MoPtZr4 (F-43m, cubic) by r2SCAN → DOS at E_F with SOC 0.73 per eV per atom
InSe2Sn (R-3m, rhombohedral) by r2SCAN+rVV10 → DOS at E_F with SOC 0.46 per eV per atom
BiMgMn2O6 (R3, rhombohedral) by r2SCAN+U → DOS at E_F with SOC 0.21 per eV per atom
Pt2Ru3W3 (Pmmm, orthorhombic) by r2SCAN → DOS at E_F with SOC 0.59 per eV per atom, cohesive energy E_c including the spin-orbit interaction 6.56 eV/atom
AuCaGaMg (Amm2, orthorhombic) by r2SCAN → DOS at E_F with SOC 0.36 per eV per atom
Al5CuW2 (P4/mmm, tetragonal) by r2SCAN → DOS at E_F with SOC 0.09 per eV per atom, cohesive energy E_c including the spin-orbit interaction 4.79 eV/atom
Pd2PtSr8 (C2/m, monoclinic) by r2SCAN → DOS at E_F with SOC 0.49 per eV per atom
C2Hf3NbSn2 (P3m1, trigonal) by r2SCAN → DOS at E_F with SOC 0.45 per eV per atom